Calculated properties

* O vacancy near the interface of a nitrided SiO2 film on Si(001), within a-SiO2, 0.1 Å beyond interface 1, first shell of 2 Si: hybrid DFT (HSE06) (remark: one site in one model; shallow levels aren't counted) stable defect charge state q from VBM to CBM of Si 0.00 e
* gaseous Ti2(iPr-amd)2Cl6, from the crystal with space group P21/c, 2 formula units per primitive cell: r2SCAN on an unrelaxed geometry taken from a crystal energy of the S = 1 state relative to the S = 0 state 201 kJ mol⁻¹, energy of the S = 2 state relative to the S = 0 state 417 kJ mol⁻¹, energy of the S = 3 state relative to the S = 0 state 786 kJ mol⁻¹
* clean β-Ga2O3(010) surface, surface O atom (bonded to H and 2 Ga; level with the adsorbate-free surface's top heavy atom) beside reacted HBr (split into Br (on Ga) and H (on O)), surface coverage 0.73 nm⁻²: r2SCAN ΔSCF on r2SCAN+rVV10 geometries (remark: its lab check passed, but had no case like this; the surface is metastable, as it has a lower form; other products may be lower) O 1s binding energy (referenced to the vacuum level of the adsorbate-free surface, calibrated to one measured line) 538.64 eV, O 1s BE shift from the substrate signal 2.29 eV, O 1s CLS in the initial-state approximation, relative to the substrate peak 1.44 eV, screening component of the substrate-referenced oxygen 1s binding-energy shift 0.85 eV
* single Pt atom adsorbed on Ti(0001) at a biaxial strain of −1.5%: transition-state theory on PBEsol (remark: not checked against measurements; the program warned about an electronic state) jump rate per path along the easiest diffusion direction at 25 °C 4.9e+07 s⁻¹, jump rate per path along the easiest diffusion direction at 100 °C 4.2e+08 s⁻¹, jump rate per path along the easiest diffusion direction at 250 °C 4.8e+09 s⁻¹, jump rate per path along the easiest diffusion direction at 400 °C 1.9e+10 s⁻¹